Computed values

r²SCAN predicts that orthorhombic Ba₆Mg₅Zn (space group Cmmm) has a plasma frequency of 3.44 eV, a rms Fermi velocity of 4.94 ×10⁵ m/s, a resistivity times mean free path of 21.2 ×10⁻¹⁶ Ω m², a lowest plasma frequency of 3.07 eV, a highest plasma frequency of 3.71 eV and a resistivity times mean free path along best axis of 18.2 ×10⁻¹⁶ Ω m². r²SCAN predicts that tetragonal Sr₂AgGa₃Ge₄ (space group P-4m2) has a volume of 22 Å³/atom.